DFT results

The point defect N_i in alpha-GeTe was studied in HSE06 (remark: a charge may not be stable; a lower state may be missing; a further charge may be stable; this method missed its lab check), where its lowest stable charge equals -3 e.

Within DD-RSH-CAM, the point defect Ir_Si in sinoite (N2OSi2) is found to have a lowest stable charge of -4 e.

The point defect N_i in 4H-CSi (P63mc, no. 186) was studied in r2SCAN with HSE06 band edges (remark: a lower state may be missing), where its lowest stable charge equals -1 e.

The point defect F_i in orthorhombic ordered Hf0.5Zr0.5O2 (Cmmm, no. 65) was studied in DD-RSH-CAM (remark: a lower state may be missing; this method missed its lab check), where its lowest stable charge equals -1 e.

Within r2SCAN with HSE06 band edges, the point defect W_Pb in rhombohedral ordered PbZr0.5Ti0.5O3 (R3m, no. 160) (at the 3a Wyckoff position with 9 O nearest neighbours, average distance 2.77 Å) (remark: the carriers may be the host's own; a charge may not be stable; a further charge may be stable) is found to have a lowest stable charge of -4 e.

The point defect Mo_Si in tetragonal HfO4Si (I41/amd, no. 141) was studied in DD-RSH-CAM (remark: a further charge may be stable; the carriers may be the host's own; a charge may not be stable), where its lowest stable charge equals -4 e.

Within r2SCAN with HSE06 band edges, interstitial Ni in BN (F-43m) (remark: a lower state may be missing; a charge may not be stable) is found to have a lowest stable charge of -2 e.

The point defect Sb_W in 2H-Se2W (P63/mmc, no. 194) was studied in r2SCAN+rVV10 with HSE06 band edges (remark: a charge may not be stable; this method missed its lab check), where its lowest stable charge equals -2 e.